With r2SCAN, we obtain for cubic Zr3CoAl2C (zirconium cobalt aluminum carbide) [Fd-3m] a heat of formation of -0.69 eV/atom.